{"compound": "GaN", "system": "As(N)–Cd(Ga) pair, charge 0, spin 1/2, about Cs symmetry, nucleus: Ga with 3 N at 1.92 to 1.94 Å and 1 As at 2.28 Å, 2.28 Å from the atom with the most spin", "method": "DD-PBE0 on HSE06 geometries", "CQ(⁶⁹Ga) [MHz]": 17.2, "spin-up minus spin-down electron count in the atom's Voronoi cell [electrons]": 0.009}